Simulation summary

amorphous SiO₂ with 4.1 OH/nm², reaction O-[C4H12NSi]* + HfCp(NMe2)3 → O-Hf(C5H5)(NMe2)2* + [C4H12NSi]NMe2 (HfCp(NMe2)3 = (cyclopentadienyl)tris(dimethylamido)hafnium) at a full inhibitor layer of bis(dimethylamino)dimethylsilane (bound by SiMe2(NMe2)2 + H* → SiC4H12N* + C2H7N; 2.1 per nm²), slab cell with a surface area of 1.45 nm² by r²SCAN+rVV10 (remark: an unconfirmed saddle; one patch of a glass that a learned potential made; the slab has a lower form) => transition-state Bader charge of the reacting O atom -1.67 e, transition-state Bader charge of the reacting Si atom 3.01 e, transition-state Bader charge of the reacting Hf atom 2.35 e, transition-state Bader charge of the reacting N atom -1.26 e